Simulation summary

A slab model of the (101) surface of CaCl₂ (~14 Å thick, outermost Cl replaced by I) was studied in GW (G0W0 from r2SCAN), where its computed smallest direct gap equals 6.884 eV.
the CoCuSn₄ (112̄0) surface (R3̄m) (film 8.8 angstroms in thickness) was studied in r2SCAN, where its mean distance to the nearest neighbour equals 2.611 Å, its distance between the film's outermost nuclei equals 6.791 Å and its shortest distance between two atoms equals 2.508 Å.
Within rev-vdW-DF2, a neutral In antisite on the Pt site (In_Pt) in Mg₃RhPt₂In₃ (P31m) (54-atom supercell, referenced to the pure elements) (remark: doubtful: it includes the strain energy of another functional's geometry) is found to have a formation energy of 1.40 eV.
A neutral Te antisite on the S site (Te_S) (site 4 of 5) in Hf₂Zr₂S₅Te₃ (P1) (simulation box of 24 atoms) was studied in LDA, where its density of states within about 0.4 eV of the Fermi level equals 0.217 states/eV per atom.